DFT results

cubic intermetallic CaHfIrAl [F$\bar{4}$3m, no. 216] by PBEsol -> enthalpy of formation -0.46 eV/atom
rhombohedral intermetallic Ta$_3$Mo$_2$ [R$\bar{3}$m, no. 166] by HSE06 -> wavenumber of the lowest-lying optical phonon at the Brillouin zone centre (negative if imaginary) 139.1 1/cm
Ni2CuAl3 [P-3m1] by r2SCAN (remark: without LO-TO splitting) -> highest-frequency Γ mode without LO–TO splitting 344 1/cm
monoclinic intermetallic Ta$_2$VFeCo$_2$ [C2/m, no. 12] by PBEsol -> wavenumber of the lowest-lying optical phonon at the Brillouin zone centre (negative if imaginary) 112.9 1/cm